formula, space group, theory, bulk modulus [GPa]
monoclinic C1 Ca1 N2 Si2, "Cm, no. 8", DFT-r2SCAN, 192